Calculations on the (001) surface of V3CP (Pnma) with r2SCAN yield an E_vac − E_F of 4.00 eV. Calculations on NbCo2CdP3 (Amm2) with r²SCAN+rVV10 yield a net magnetization of 0.00 μB per atom. Calculations on Li2Y2FeS5 (P21/m) with r2SCAN yield a maximum on-site magnetic moment of 2.96 μ_B and a saturation magnetic polarisation J_s of 0.00 T. Calculations on KNaTc2O6 (P4/mmm) with HSE06 yield a calculated electronic band gap of 0.00 eV. With r2SCAN, we obtain for BaSr₂MnPHF₄ (R3m) a bulk modulus B_0 of 60 GPa. Calculations on B11O3S9 (P3) with r²SCAN+rVV10 yield a net magnetization of 0.00 μB per atom. Calculations on InTi₄N₅ (C2) with r2SCAN yield a net magnetization of 0.00 μB per atom. Calculations on Ta6Ni7Sn7 (R3) with r2SCAN yield a bulk modulus B_0 of 151 GPa.